At the r2SCAN+rVV10 + transition-state theory with a kT/h prefactor level, a Si3≡C• dangling bond near the SiO2/4H-SiC(1-100) interface (1.2 Å into the 4H-SiC from interface 2, total charge 0, reaction: C• + H2 → C-H + H) (remark: one path at one site in one model; the same calculation in HSE06 missed its lab check) shows a log10 of the zero-point-corrected forward rate per second (at 125 °C) of 4.1, a log10 of the zero-point-corrected forward rate per second (at 400 °C) of 8.0, a log10 of the zero-point-corrected reverse rate per second (at 125 °C) of 7.1 and a log10 of the zero-point-corrected reverse rate per second (at 400 °C) of 9.7.
According to HISS + transition-state theory with a kT/h prefactor, an intact Ge-O bond near the HfO2/Ge interface on the (001) face (0.0 Å into the Ge from interface 1, the upper (001) face of Ge against HfO2, total charge 0, reaction: Ge-O + H2 → Ge-H + H-O) (remark: one path at one site in one model; the bonds that change differ from those named; an end point may not be fully relaxed; the path dips below its start; not checked against measurements) has a log10 of the zero-point-corrected forward rate per second (at 125 °C) of -10.3 and a log10 of the zero-point-corrected forward rate per second (at 400 °C) of -0.6.
According to r2SCAN + transition-state theory with a kT/h prefactor, a Ge dangling bond with mixed back-bonding (two O, one Ge) near GeO2-covered Ge(001), model 2 (1.1 Å into the amorphous GeO2 from interface 1, total charge 0, reaction: Ge-H → bare Ge + H on a nearby anion) (remark: one path at one site in one model; not checked against measurements) has a log10 of the zero-point-corrected forward rate per second (at 125 °C) of 0.6 and a log10 of the zero-point-corrected forward rate per second (at 400 °C) of 5.9.
At the HISS + transition-state theory with a kT/h prefactor level, the oxygen vacancy near the interface of a HfO2/SiO2 bilayer on (001)-oriented Si0.75Ge0.25 strained to the lattice parameter of Si (0.7 Å into the amorphous SiO2 from interface 1, the upper (001) face of Si0.75Ge0.25 against SiO2, total charge 0, reaction: Si-Si + HF → Si-F + H-Si) (remark: one path at one site in one model; not checked against measurements) shows a log10 of the zero-point-corrected forward rate per second (at 125 °C) of -2.0 and a log10 of the zero-point-corrected forward rate per second (at 400 °C) of 4.3.
According to HISS + transition-state theory with a kT/h prefactor, a regular Si-Si bond site near the interface in model 3 of the SiO2/Si(001) stack (1.6 Å into the Si from interface 1, total charge 0, reaction: Si-Si + NH3 → Si-NH2 + H-Si) (remark: one path at one site in one model; not checked against measurements) has a log10 of the zero-point-corrected forward rate per second (at 125 °C) of -22.7, a log10 of the zero-point-corrected forward rate per second (at 400 °C) of -7.9, a log10 of the zero-point-corrected reverse rate per second (at 125 °C) of -10.2 and a log10 of the zero-point-corrected reverse rate per second (at 400 °C) of -0.6.
At the r2SCAN + transition-state theory with a kT/h prefactor level, the near-interface indium dangling bond (backed by two phosphorus atoms and one oxygen atom) in a stack of Al2O3 on indium-terminated InP(001) (0.4 Å into the InP from interface 2, the lower cation-terminated (001) face of InP against Al2O3, total charge 0, reaction: In-H + H′2 → In-H′ + HH′) (remark: one path at one site in one model; not checked against measurements) shows a log10 of the zero-point-corrected forward rate per second (at 125 °C) of 5.1 and a log10 of the zero-point-corrected forward rate per second (at 400 °C) of 8.6.
At the r2SCAN+rVV10 + transition-state theory with a kT/h prefactor level, a Si dangling bond (backed by two Si and one Ge, a centre of the Pb family) near the interface of SiO2 on Si0.5Ge0.5(001) strained to Si (0.9 Å into the Si0.5Ge0.5 from interface 1, total charge 0, reaction: Si-H + HF → Si-F + H2) (remark: one path at one site in one model; not checked against measurements) shows a log10 of the zero-point-corrected forward rate per second (at 125 °C) of -4.6 and a log10 of the zero-point-corrected forward rate per second (at 400 °C) of 2.8.
According to HISS + transition-state theory with a kT/h prefactor, a Si dangling bond (backed by three O) near the interface of SiO2 on Si0.75Ge0.25(110) strained to Si (4.3 Å into the amorphous SiO2 from interface 2, total charge 0, reaction: Si-H + H2O → Si-OH + H2) (remark: one path at one site in one model; may include a change elsewhere in the stack; not checked against measurements) has a log10 of the zero-point-corrected forward rate per second (at 125 °C) of 2.2, a log10 of the zero-point-corrected forward rate per second (at 400 °C) of 6.8, a log10 of the zero-point-corrected reverse rate per second (at 125 °C) of -16.5 and a log10 of the zero-point-corrected reverse rate per second (at 400 °C) of -4.3.
At the HSE06 + transition-state theory with a kT/h prefactor level, an N dangling bond (backed by two Ga and one Al) near the interface of Si3N4 on the polar faces of Al0.25Ga0.75N (1.0 Å into the Al0.25Ga0.75N from interface 2, the N face, (000-1), of Al0.25Ga0.75N against Si3N4, total charge 0, reaction: N-H → bare N + H on a nearby anion) (remark: one path at one site in one model; the bonds that change differ from those named; not checked against measurements) shows a log10 of the zero-point-corrected forward rate per second (at 125 °C) of 5.7, a log10 of the zero-point-corrected forward rate per second (at 400 °C) of 8.8, a log10 of the zero-point-corrected reverse rate per second (at 125 °C) of -0.9 and a log10 of the zero-point-corrected reverse rate per second (at 400 °C) of 5.0.